| formula | symmetry | system | theory | remark | result |
|---|---|---|---|---|---|
| otherwise clean GaAs(110) | - | reaction H* + H* → H2(g) (recombinative desorption) at two top atoms that surface each other across a trough (Ga-H and As-H), 1.35 nm² cell | rev-vdW-DF2//r²SCAN+rVV10 | not checked against measurements | ΔE to the non-interacting products (reaction energy) -0.32 eV; ΔE_rxn (adsorbed products, before desorption) -0.38 eV; E_des (product) 0.06 eV |
| Ni2Ge (dinickel germanide) | No. 194 | r2SCAN lattice parameters and atomic positions | PBEsol + Boltzmann transport with a constant relaxation time | the same calculation in r2SCAN missed its lab check on Hall coefficients for a constant mean free path; the lattice has imaginary phonons at 295 K in one or more functionals | ordinary Hall coefficient R0 at 295 K in a weak field parallel to a (negative for electron-like carriers) 0.343 ×10⁻¹⁰ m³/C; low-field ordinary Hall coeff. (295 K, B ∥ c, n-type negative) 1.80 ×10⁻¹⁰ m³/C; directional mean of the ordinary Hall coefficient for ωcτ ≪ 1 at 295 K (RH < 0 for electrons) 0.830 ×10⁻¹⁰ m³/C |
| Co (cobalt metal) | No. 194 | randomly placed interstitial N atoms, 3.1 for every 100 sites of the host lattice, starting from ferromagnetic order | PBEsol | - | typical N–N nearest-neighbor distance 4.85 angstrom; typical nearest-neighbor distance from N to Co 1.82 angstrom; typical Co–Co nearest-neighbor distance 2.41 angstrom |
| bare Cu(111) substrate | - | ordered monolayer of the thiol C4H10S (R-SH → RS* + ½ H2, R = butyl), molecular coverage 4.55 nm⁻², 1 per periodic cell | rev-vdW-DF2 | without the metal adatoms that real thiolates bind | count of tail torsion angles in the gauche state 0 per cell; average number of bonds anchoring the adsorbate to the surface 3 per molecule; average length of the bonds between the molecule's sulfur and surface copper 2.47 angstrom |
| H abstraction from AlH(N(CH3)3)* by the Rh(111) surface giving Al(N(CH3)3)* + H* | - | - | rev-vdW-DF2 | this method puts whole depositions too far uphill | surface reaction energy ΔE, each adsorbate in its own cell -0.08 eV |
| amorphous SiO2 film surface with an areal OH density of 4.1/nm² | - | methoxo(methyl)bis(methylcyclopentadienyl)hafnium adsorbed on a full inhibitor layer of trimethoxy(propyl)silane (bound by Si(nPr)(OMe)3 + H* → SiC5H13O2* + CH4O; 2.8 per nm²), less one molecule per cell,, supercell area of 1.45 nm² | optB88-vdW//r²SCAN+rVV10 | not checked against measurements; one patch of a glass that a learned potential made; the slab has a lower form | non-dissociative adsorption energy (negative if bound) -1.20 eV |
| tetragonal ZrO2 in P42/nmc with La at 3.12% and Ga at 3.12% of the cation sites and O vacancies at 1.56% of the O sites for charge neutrality | - | fully relaxed Zr30LaGaO63 supercell, one special quasi-random structure | LDA | the same calculation in r2SCAN+rVV10 missed its lab check | energy relative to the polar orthorhombic Pca2_1 phase -27.5 meV per formula unit |
| amorphous InGaZnO4 (cooled at 270 K/ps) | - | O atom (neighbours Ga at 1.82 Å (which has 4 O), Ga at 1.88 Å (4 O), In at 2.28 Å (6 O); 2.59 Å from the defect) at an O vacancy (charge 0; the missing O was bonded to 2 In and 1 Ga; nearest metals In at 1.7 Å, In at 2.1 Å, Ga at 2.4 Å, Ga at 3.1 Å and Ga at 3.4 Å) | r²SCAN ΔSCF | not checked against measurements; a learned potential made the glass; the structure isn't a minimum in HSE06 | EB(O 1s) − ⟨EB(O 1s, defect-free film)⟩ 0.68 eV |
| adsorbate-free Mo(110) | - | Cl atom (bonded to 3 Mo of the surface) of reacted HCl (split into Cl (on Mo) and H (on Mo)), surface concentration Γ = 0.89 nm⁻² | RPBE ΔSCF on r²SCAN+rVV10 geometries | not checked against measurements; other products may be lower | Cl 2p3/2 binding energy shift relative to Cl bonded to H in gas-phase HCl (work function of the adsorbate-free surface added) -3.53 eV |
| gas-phase reaction Zn(tBu)2 → Zn(tBu) + tBu | - | - | CCSD(T)//PBE0-D3(BJ) | the same calculation in ωB97M-V missed its lab check | bond dissociation enthalpy (BDE) at 298 K 255.5 kJ mol⁻¹ |
| theta-aluminum(III) oxide | - | V_Al center, charge -1, spin 1, on the Al site with 4 O at a mean 1.77 Å, about C2h symmetry, nucleus: Al with 4 O at 1.74 to 1.81 Å, 3.36 Å from the atom with the most spin, mean of 4 alike | r²SCAN on HSE06 geometries | the isotropic part lacks core polarization | ²⁷Al isotropic hyperfine coupling constant -0.61 MHz; ²⁷Al anisotropic hyperfine constant b (A∥ = a + 2b) 0.20 MHz |
| RuH2(PF3) on the (0001) surface of ruthenium | - | - | optB88-vdW//rev-vdW-DF2 | the same calculation in rev-vdW-DF2 missed its lab check | reaction energy to form it from solid ruthenium and gaseous HF, PH3 and H2 -2.45 eV |